We ran M08-SO on Cs2SiH6 (space group Fm-3m) (+2% uniaxial strain along [001]) and found that its calculated minimum vertical band gap is 5.427 eV.

When KZnInCl₆ (space group P312, No. 149) is calculated with optPBE-vdW, the conduction-band effective mass is 0.66 mₑ.

When MnIn₂S₂Se₂ (space group C2, No. 5) (spins 120° spiral) is calculated with LDA+U, the maximum spin magnetic moment on a single atom is 4.211 Bohr magnetons and the relative total energy (ferromagnetic start = 0) is -4.096 meV per Mn atom.

We ran PET-OMat-S+D3(BJ) (machine-learned potential) on KVN₂ (space group Fd3̄m, No. 227) and found that its average volume per atom is 17.5 Å³/atom.

When Sc₃TiPd₁₂ (space group P3̄m1, No. 164) is calculated with hybrid DFT (HSE06), the average volume per atom is 15.5 Å³/atom.

When Ti₃Mo₄ (space group I4/mmm, No. 139) (+1.6% biaxial strain in the (001) plane) is calculated with DFT (r2SCAN), the density of states within about 0.2 eV of the Fermi energy is 1.033 states/eV per atom, the E_strain is 8.932 meV per atom and the average in-plane stress (σ_xx + σ_yy)/2 (tensile > 0) is 5.459 GPa.

We ran DFT-PBEsol on MnPbSb₂O₈ (space group Cmmm, No. 65) (on the lattice of MnSnSb2O8) and found that its total magnetic moment per atom is 0.26 μ_B/atom.

We ran MACE-MPA-0+D3(BJ) (machine-learned potential) on TiSiO₄ (space group Pmmm, No. 47) (remark: without LO-TO splitting) and found that its highest phonon wavenumber at q = 0 (without LO–TO splitting) is 891 cm-1.

When SrB₂PbS₆ (space group R3̄, No. 148) is calculated with DFT (r2SCAN), the average volume per atom is 23.9 Å³/atom.

We ran hybrid DFT (HSE06) on CO₂ (space group P4₂/mnm, No. 136) (at 6 GPa) and found that its calculated bandgap is 8.47 eV.

When La2Mn2CSi2 (space group C2/m) is calculated with PBEsol+DMFT, the max. long-lived d moment (PM state) is 0.507 Bohr magnetons, the max. instantaneous d moment is 1.994 Bohr magnetons and the quasiparticle mass enhancement is 1.377.

When KIn₃Sb₂Te₂ (space group P4̄m2, No. 115) is calculated with PET-MAD-S 1.6 (machine-learned potential), the lowest zone-center optical phonon frequency (negative if imaginary) is 33.04 cm-1.

We ran AM05 on V₂WO₈ (space group Cmm2, No. 35) and found that its calculated minimum vertical band gap is 1.374 eV.

We ran DFT (r2SCAN) on ZnCdSn₄O₆ (space group Pm, No. 6) and found that its ΔH_f is -1.29 eV per atom.

When Mn5Ir (space group Cmmm) is calculated with PBEsol+DMFT, the max. long-lived d moment (PM state) is 3.497 Bohr magnetons and the max. instantaneous d moment is 3.676 Bohr magnetons.

We ran DFT-PBEsol on Hg₂InAlCl₄ (space group Cm, No. 8) and found that its conduction-band effective mass is 0.61 mₑ.